Calculated properties

[PET-MAD-S 1.6 (machine-learned potential)] KNaLi2Se2 in P4mm, #99: lowest ω_opt(Γ) (< 0 if imaginary) = 85.82 1/cm